Calculated properties

antifluorite Rh2P was studied in DFT-r2SCAN, where its calculated density equals 9.42 g/cc, its cohesive energy per atom equals 5.60 eV per atom and its DOS at the Fermi level equals 0.303 per eV per atom. In experiments on it, the density is 9.13 g/cm³ (cubic).
Within r2SCAN+rVV10, Zr2VAs2 (No. 129) is found to have an atomic volume of 18 Å3/atom.
A He_i center in La3W2N6 (No. 139) was studied in DFT-r2SCAN, where its binding energy of a single interstitial He atom equals -1.23 eV, its relaxation volume of one He interstitial equals 2.8 Å^3 and its change in total magnetic moment of the cell on adding one He atom equals 0.00 μB.
Si: the Si(001) surface with 1 Al and 2 O added, structure 2e0b5e was studied in PBEsol, where its ΔE vs. initial structure equals 0.24 eV.